First-principles data

We ran hybrid DFT (HSE06) on a Bi substitutional on Al in amorphous Al$_{40}$O$_{60}$ (remark: this method missed its lab check; a learned potential made the glass; often inside a band) and found that its σ[ε_vert(+1→+2) − E_VBM] over sites is 0.62 eV and its σ[ε_vert(0→-1) − E_VBM] over sites is 0.14 eV. We ran hybrid DFT (HSE06) on interstitial B in amorphous HfSiO4 (remark: this method missed its lab check; a learned potential made the glass; often inside a band) and found that its σ[ε_vert(+1→+2) − E_VBM] over sites is 0.81 eV.